Relaxed structures from a DFT study of the reaction GeH3Cl(g) → GeH3* + Cl* (dissociative adsorption; the two halves go to facing atoms of two dimer rows) at whichever two nearby dimer atoms give the lowest path (bare Si and bare Si) on clean Si(001)-2×1

They can include metastable forms and reference structures, such as a clean host or a free molecule. Learned potentials proposed many of the starting structures, and made any amorphous part.

A slab (ClGeH35Si112), relaxed in r2SCAN+rVV10 with the first 64 atoms held:
149
Lattice="15.3748 0 0 0 15.3748 0 0 0 25" pbc="T T F"
H 1.922 0.789 6
H 5.766 0.789 6
H 9.609 0.789 6
H 13.453 0.789 6
H 1.922 3.055 6
H 5.766 3.055 6
H 9.609 3.055 6
H 13.453 3.055 6
H 1.922 4.633 6
H 5.766 4.633 6
H 9.609 4.633 6
H 13.453 4.633 6
H 1.922 6.899 6
H 5.766 6.899 6
H 9.609 6.899 6
H 13.453 6.899 6
H 1.922 8.476 6
H 5.766 8.476 6
H 9.609 8.476 6
H 13.453 8.476 6
H 1.922 10.742 6
H 5.766 10.742 6
H 9.609 10.742 6
H 13.453 10.742 6
H 1.922 12.32 6
H 5.766 12.32 6
H 9.609 12.32 6
H 13.453 12.32 6
H 1.922 14.586 6
H 5.766 14.586 6
H 9.609 14.586 6
H 13.453 14.586 6
Si 1.922 1.922 6.968
Si 5.766 1.922 6.968
Si 9.609 1.922 6.968
Si 13.453 1.922 6.968
Si 1.922 5.766 6.968
Si 5.766 5.766 6.968
Si 9.609 5.766 6.968
Si 13.453 5.766 6.968
Si 1.922 9.609 6.968
Si 5.766 9.609 6.968
Si 9.609 9.609 6.968
Si 13.453 9.609 6.968
Si 1.922 13.453 6.968
Si 5.766 13.453 6.968
Si 9.609 13.453 6.968
Si 13.453 13.453 6.968
Si 0 1.922 8.327
Si 3.844 1.922 8.327
Si 7.687 1.922 8.327
Si 11.531 1.922 8.327
Si 0 5.766 8.327
Si 3.844 5.766 8.327
Si 7.687 5.766 8.327
Si 11.531 5.766 8.327
Si 0 9.609 8.327
Si 3.844 9.609 8.327
Si 7.687 9.609 8.327
Si 11.531 9.609 8.327
Si 0 13.453 8.327
Si 3.844 13.453 8.327
Si 7.687 13.453 8.327
Si 11.531 13.453 8.327
Si 3.88 0 9.695
Si 7.65 0 9.693
Si 11.573 0 9.675
Si 15.331 0 9.676
Si 3.893 3.844 9.676
Si 7.649 3.844 9.677
Si 11.565 3.843 9.695
Si 15.338 3.843 9.693
Si 3.882 7.687 9.692
Si 7.653 7.687 9.692
Si 11.573 7.687 9.673
Si 15.326 7.686 9.671
Si 3.892 11.531 9.674
Si 7.649 11.531 9.676
Si 11.567 11.532 9.692
Si 15.335 11.533 9.69
Si 1.905 -0.001 10.946
Si 9.623 0.001 10.942
Si 1.941 3.841 10.937
Si 1.901 7.684 10.932
Si 9.626 7.686 10.942
Si 1.937 11.537 10.931
Si 9.597 11.527 10.946
Si 9.595 3.85 10.952
Si 13.451 0.002 11.126
Si 5.772 3.846 11.129
Si 13.451 7.685 11.123
Si 5.77 11.53 11.127
Si 5.766 0 11.16
Si 13.453 3.844 11.157
Si 5.767 7.686 11.156
Si 13.452 11.532 11.155
Si 1.909 9.613 12.245
Si 1.923 1.923 12.271
Si 9.608 1.922 12.27
Si 1.918 5.764 12.263
Si 9.603 5.771 12.277
Si 9.613 9.607 12.267
Si 1.924 13.448 12.273
Si 9.609 13.454 12.267
Si 13.443 5.778 12.548
Si 5.777 9.62 12.547
Si 13.443 9.595 12.543
Si 13.449 13.467 12.548
Si 5.769 1.936 12.552
Si 13.448 1.909 12.552
Si 5.779 5.755 12.556
Si 5.768 13.437 12.552
Si 0.104 1.811 13.802
Si 11.42 1.813 13.805
Si 3.741 2.035 13.804
Si 7.794 2.04 13.809
Si 3.741 5.646 13.789
Si 7.812 5.684 13.807
Si 0.1 5.876 13.797
Si 11.421 5.893 13.807
Si 0.1 9.495 13.789
Si 11.425 9.478 13.805
Si 3.725 9.72 13.763
Si 7.82 9.702 13.787
Si 3.742 13.332 13.809
Si 7.796 13.341 13.803
Si 0.101 13.566 13.803
Si 11.422 13.564 13.802
Si 8.666 0.003 14.536
Si 0.978 3.845 14.535
Si 10.551 3.857 14.526
Si 2.846 7.68 14.492
Si 0.967 11.528 14.531
Si 10.563 11.518 14.52
Si 2.868 15.372 14.534
Si 8.589 7.696 14.765
Si 8.344 11.523 15.239
Si 0.646 0.001 15.256
Si 10.888 0 15.26
Si 3.204 3.848 15.262
Si 8.332 3.857 15.25
Si 0.638 7.689 15.253
Si 10.93 7.686 15.307
Si 3.193 11.51 15.256
H 5.932 9.864 16.093
H 4.874 7.537 16.368
Cl 7.773 7.74 17.03
Ge 5.719 8.65 16.968
H 5.454 8.925 18.433
